We ran r2SCAN on Ba8InSn2 (space group C2/m, No. 12) and found that its mean atomic volume is 47.2 Å³/atom. When LiCa2SiN3 (space group P21/c, No. 14) is calculated with r2SCAN, the valence-band separation Ev1 − Ev2 is 0.00 eV.